DFT results

Formula & Case & Method & Remark & Initial-state In 1s core-level binding energy shift relative to the In average in the defect-free film [eV] \\
\hline
InGaZnO$_4$ in the amorphous state & In atom (neighbours O at 2.04, 2.07, 2.12, 2.20 and 2.33 Å; nearest metal Zn at 3.24 Å), defect-free, quenched sample 6 & r2SCAN & not checked against measurements; a learned potential made the glass & -0.34 \\